Computed values

r²SCAN predicts that LaMnSbO (P4/nmm) has a heat of formation of -2.0 eV per atom.
r²SCAN+rVV10 gives Ta₂Nb₂C₃S₂ (P-3m1) a heat of formation of -0.9 eV per atom.
rev-vdW-DF2 gives nitrogen trifluoride (R3m) a heat of formation of -0.5 eV per atom.
r²SCAN gives TiWN2 (P-6m2) a heat of formation of -1.2 eV per atom.
rev-vdW-DF2 predicts that In₃Te₄ (R-3m) has a heat of formation of -0.3 eV per atom.
PBEsol gives W₂Tc₅Ge₂ (P3m1) a heat of formation of -0.1 eV per atom.
When Fe2TiO5 (pseudobrookite, Cmcm) is measured, the formation enthalpy is -1753.5 kJ/mol (298 K). r²SCAN+U gives ferric titanate (Cc) a heat of formation of -2.3 eV per atom.
r²SCAN gives Ti3AlN (Cmcm) a heat of formation of -1.1 eV per atom.
r²SCAN predicts that CaAg₂Si₂ (Pmma) has a heat of formation of -0.2 eV per atom.
r²SCAN gives LiHo₂O₃ (Immm) a heat of formation of -3.2 eV per atom.
r²SCAN predicts that Rb4CaP (P4/nmm) has a heat of formation of -0.5 eV per atom.
r²SCAN+U gives MgV₂O₄ (I4₁/a) a heat of formation of -2.7 eV per atom.